4H-SiC (space group P63mc), arsenic on the silicon site complexed with sulfur on the carbon site, 4H polytype, charge +1, on the Si site with 4 C at 1.89 to 1.90 Å and the C site with 4 Si at 1.88 to 1.90 Å; DFT (r2SCAN); Bader charge of C (mean over 3 atoms 2.3 Å from the defect's centre): -2.28 e; Bader charge of Si (mean over 3 atoms 2.9 Å from the defect's centre): 2.73 e; Bader charge of C (mean over 4 atoms 3.4 Å from the defect's centre): -2.73 e; Bader charge of Si (mean over 3 atoms 3.6 Å from the defect's centre): 2.73 e; Bader charge of C (mean over 3 atoms 4.1 Å from the defect's centre): -2.73 e
bare Pt(111), reaction GeH4 → GeH3* + H* (dissociative adsorption), 1.07 nm² cell; rev-vdW-DF2//r²SCAN+rVV10 (remark: not checked against measurements; its electronic state is in doubt); reaction energy (from the separated reactants to the product, at the best site found): -1.62 eV
RhCl3 + H2O → RhH(OH)Cl3 (gas phase, oxidative addition); transition-state theory with Eckart tunneling on ωB97M-V//ωB97X-D3(BJ) (remark: this method missed its lab check on rates; a ground state's spin is unsure; needs a change of spin, so may be far slower; may be far slower at low pressure; a path in another spin may be far faster); log10 of the reaction probability per collision (100 °C, triplet path, high-pressure limit): -25.1; log10 of the reaction probability per collision (200 °C, triplet path, high-pressure limit): -20.6; log10 of the reaction probability per collision (300 °C, triplet path, high-pressure limit): -17.6; log10 of the reaction probability per collision (400 °C, triplet path, high-pressure limit): -15.4
the reaction Cu(P(CH3)3)(Cp)* → Cu(cyclo[CCHCHCHCH])(P(CH3)3)* + H* on Al-terminated θ-CuAl2(001) precovered with 16.4 H per nm², 1.83 nm² cell; harmonic transition-state theory on RPBE//rev-vdW-DF2 (remark: the surface itself rearranges; the layer rearranges into a higher form than its reference, and a lower one may exist; may include a further rebuilding of the surface; may be too fast, as any rise to the separated fragments isn't counted); log10 of the reaction probability per collision from the gas (300 °C, if the layer doesn't block it): -26.1
zinc-blende ZnSe (space group F-43m), Li on Zn's site next to a vacancy of Se, charge -1, atom: Zn with 3 Se at 2.52 to 2.60 Å and 2 Zn at 2.97 to 2.98 Å, 1.9 Å from the defect; PBEsol ΔSCF on r²SCAN geometries (remark: such values missed their lab check, which had only other elements); core-level Zn 2p binding-energy shift (relative to the perfect crystal): -0.25 eV
Ta2AlC (space group P63/mmc), Os migration by the vacancy mechanism, on Al's site, paired with a vacancy of Al; PBEsol on r²SCAN geometries (remark: not checked against measurements; a lower resting form in this method isn't counted; the host rearranges differently round the pair and the lone vacancy); solute-vacancy binding energy (positive if they attract): 0.02 eV
water-induced splitting of the Si–N linkage of SiF3-NHSi(OH)3 (a molecular model of silicon nitride) in aqueous media, 3 further explicit waters, in pure water, associative path; r²SCAN-D4/SMD//B3LYP-D4 (remark: this method missed its lab check); Gibbs energy of the reactant complex relative to the separated reactants (25 °C): -0.3 kJ/mol; Gibbs energy of the first transition state relative to the separated reactants (Si-O forms, 25 °C): 15.9 kJ/mol; Gibbs energy of the first intermediate relative to the separated reactants (adduct, 25 °C): -4.5 kJ/mol; Gibbs energy of the second intermediate relative to the separated reactants (adduct, 25 °C): -0.2 kJ/mol; Gibbs energy of the third transition state relative to the separated reactants (H transfer, 25 °C): 2.6 kJ/mol; Gibbs energy of the third intermediate relative to the separated reactants (adduct, 25 °C): -26.4 kJ/mol
tetragonal BaTiO3, bismuth on the barium site, in the growth that favours it most, with chemical potentials relative to the elements of 0 eV for Bi and -4.69 eV for Ba; r²SCAN with HSE06 band edges (remark: the perfect host is probably unstable at 0 K; not checked against measurements); formation energy with Fermi level at valence band top (charge +1): -2.50 eV; formation energy with Fermi level in mid gap: -0.85 eV